amorphous Ga-Zn mixed oxide with a molar Ga-to-Zn ratio of 1:2, Zn atom (bonded to 4 O; 3.60 Å from the defect) at interstitial H (charge -1; as H on metal; nearest metals Ga at 1.7 Å, Zn at 1.7 Å, Ga at 2.6 Å, Zn at 2.9 Å and Zn at 3.3 Å)
functional: LAK on r2SCAN geometries
remark: such values missed their lab check; a learned potential made the glass; usually not the lowest form at this charge
⁶⁷Zn quadrupole coupling C_Q (eQV_zz/h): -20.1 MHz